DFT results

optB88-vdW//rev-vdW-DF2 predicts that *SiH₂OH → *SiHOH + *H over Mo(110) (remark: not checked against measurements) has a reaction energy for separately adsorbed reactants and products of -0.42 eV. rev-vdW-DF2 predicts that the reaction RhO(hfac)* → Rh(hfac)* + O* on Rh(211) (hfac: hexafluoroacetylacetonate) (remark: this method puts whole depositions too far uphill) has a reaction energy for separately adsorbed reactants and products of 0.02 eV. HSE06-D3(BJ)//r²SCAN+rVV10 with a ωB97M-V cluster correction gives the etch step (*O)3SnF + HF(g) → (*O)2SnF2···*OH (HF adding across the Sn-O back bond; Sn in place of the reacting Si atom) on α-cristobalite SiO2(101) with 4.9 single silanols per nm² (1.63 nm² cell) (remark: not checked against measurements) an E_rxn (product minus isolated reactants) of -0.78 eV. optB88-vdW//rev-vdW-DF2 gives *CHCHC → *CCHC + *H over Ru(0001) (remark: not checked against measurements) a reaction energy for separately adsorbed reactants and products of 0.17 eV. RPBE//rev-vdW-DF2 gives *W(C₂H₅)Cl₄ → *W(C₂H₄)Cl₄ + *H over W(110) (remark: this method puts whole depositions too far uphill) a reaction energy for separately adsorbed reactants and products of -0.49 eV. RPBE//rev-vdW-DF2 predicts that the reaction CHC* → C2* + H* on Si-terminated C49-TiSi2(021) (axes a < c < b) (remark: not checked against measurements) has a reaction energy for separately adsorbed reactants and products of 0.35 eV. RPBE//rev-vdW-DF2 predicts that Al(CH₃)₂ClF* -> Al(CH₃)₂Cl* + F* on γ-TiAl(110) with Al termination (remark: this method puts whole depositions too far uphill) has a reaction energy for separately adsorbed reactants and products of 0.66 eV. optB88-vdW//rev-vdW-DF2 predicts that the reaction PtF* + H* → Pt* + HF* on Si-terminated PtSi(011) (axes b < a < c) (remark: this method puts whole depositions too far uphill) has a reaction energy for separately adsorbed reactants and products of 0.63 eV. r²SCAN+rVV10 predicts that the reaction Hf(OtBu)4 → Hf(OtBu)3* + OtBu* (Hf(OtBu)4 = tetrakis(tert-butoxo)hafnium) on bare (111) face of copper (1.48 nm² periodic slab model) (remark: not checked against measurements) has a ΔE_rxn (separated reactants → adsorbed products, surface annealed) of -1.97 eV. rev-vdW-DF2//r²SCAN+rVV10 gives the etch step (*Si)GeBr3 → *SiBr + GeBr2(g) (GeBr2 leaving) on Si(111) covered by 1 ML H (one per top Si atom) (in-plane supercell area: 1.15 nm2) (remark: r2SCAN+rVV10 missed its lab check on desorption) an energy of reaction with the products at infinite separation of 0.51 eV and a desorption energy of the product molecule of 0.34 eV. RPBE//rev-vdW-DF2 gives the reaction CH₂* + O* → CH* + OH* on the Ir(111) surface (remark: not checked against measurements) a reaction energy for separately adsorbed reactants and products of -0.47 eV. RPBE//rev-vdW-DF2 predicts that the dissociation step MoO(NH₃)(ad) → MoO(ad) + NH₃(ad) on β-Mo₂N(001) with mixed Mo/N termination (remark: this method puts whole depositions too far uphill; the program warned about an electronic state) has a reaction energy for separately adsorbed reactants and products of 0.29 eV. r²SCAN+rVV10 predicts that the reaction Mo(CO)5* + H2 → MoH(CO)5* + H* (with that H on an atom that held the fragment) on TiN(111), with a full layer of O in the places of the next N, and H on one O in three, carrying the product of Mo(CO)6 → Mo(CO)5* + CO (0.93 nm² periodic slab model) (remark: not checked against measurements; other bonds change too; the precursor's own reaction is doubtful) has a ΔE, separated reactants → adsorbed products of 0.55 eV.